PdAsS (Pmn21); r²SCAN; small-sphere absorption in water over the 400–700 nm range: 14 μm²/μm³; small-sphere absorption in water over the 700–1350 nm range: 8.1 μm²/μm³